When Li5Pb2Cl13 (P-1) (gap: HSE06, wavelength: 589, thickness: 500) is calculated with r2SCAN with spin-orbit coupling, by independent particles and with the shift to HSE06's gap, where absorption reaches 1 per μm, the E(α = 1 μm⁻¹) with SOC is 2.45 eV.